Compound, Space group, Functional, Tuned share of exact exchange at short range [%], Spread of the Wannier function that it's tuned on [Å²]
Ga1 Sb1 Te1 Zn1, "R3m, rhombohedral", an optimally tuned hybrid (PBE-based), 24.6, 4.26
O14 Tl3 V5, "P31m, trigonal", an optimally tuned hybrid (PBE-based), 16.1, 1.29
cubic BaSnO3, Pm-3m, an optimally tuned hybrid (PBE-based), 24.8, 1.61
Bi1 Br2 F1, "Immm, orthorhombic", an optimally tuned hybrid (PBE-based), 37.1, 1.70
SbTeI (antimony telluroiodide), "Pnma, orthorhombic", an optimally tuned hybrid (PBE-based), 32.3, 3.17
K3Cu3P2, R-3m, an optimally tuned hybrid (PBE-based), 23.2, 3.30
Pb1 S2 Sr1, "R-3m, rhombohedral", an optimally tuned hybrid (PBE-based), 26.0, 3.24
Ge1 In1 S1, "R-3m, rhombohedral", an optimally tuned hybrid (PBE-based), 26.6, 2.66